(2×1) Si(100) with one hydrogen atom chemisorbed on each atom of the surface dimers, etch step (*Si)2(*SiH)SiH + HCl(g) → (*Si)2SiHCl + *SiH2 (HCl breaking the Si-Si dimer bond; doped with As; As in place of a subsurface Si, two bonds from the site), periodic slab with a lateral area of 1.18 nm² by rev-vdW-DF2//r2SCAN+rVV10 (remark: not checked against measurements; a state is metallic, and so sensitive to the k-mesh) → adsorption energy of the pre-reaction complex (negative if exothermic) -0.15 eV
amorphous SiO₂ slab terminated with OH at an areal density of 4.1 nm⁻², etch step (*O)SiCl3 + HF(g) → *OH + SiCl3F(g) (HF breaking the last Si-O back bond; once the site has reacted with 2 HCl), central Si with r(Si–O) = 1.61 Å and r(Si–Cl) = 2.01, 2.03, 2.04 Å before reaction, scissile bond 1.61 Å, A_cell = 1.45 nm² by HSE06-D3(BJ)//r2SCAN+rVV10 with a CCSD(T) cluster correction (remark: not checked against measurements; one patch of a glass that a learned potential made; one site of one small amorphous model; the surface is metastable, as it has a lower form) → adsorption energy of the pre-reaction complex (negative if exothermic) -0.60 eV, net energy change from isolated reactants to isolated products 0.00 eV, reaction energy before product desorption (relative to isolated reactants) -0.32 eV